DFT results

With r2SCAN, we obtain for SrPdBi2O6 (strontium palladium bismuth oxide) (No. 146) a lattice parameter a of 5.921 angstrom, a lattice parameter c of 14.83 angstrom, a calculated density of 7.834 g/cm³ and an average nearest-neighbor distance of 2.128 angstrom.
Calculations on YbOCl (ytterbium oxychloride) (No. 166) (uniaxially strained by -3% along [11-20]) with LAK yield a CBM effective mass of 1.20 m_0.